PBEsol gives AsB$_{3}$N$_{2}$ (I$\bar{4}$m2, No. 119) (-3% uniaxial strain along [100]) a lattice constant c of 12.23 Å, a density of 4.715 g/cm³, a mean distance to the nearest neighbour of 1.675 Å, a shortest distance from As to its first shell of neighbours of 1.942 Å, a longest distance from As to its first shell of neighbours of 1.958 Å and a mean transverse strain of 0.448 %.

r2SCAN gives AgNO3 (R-3c) (remark: doubtful) a lattice constant c of 16.95 Å. In experiments on it, a = 5.203, c = 17.045 Å (calcite type (NaNO3 structure), hexagonal cell, 437 K).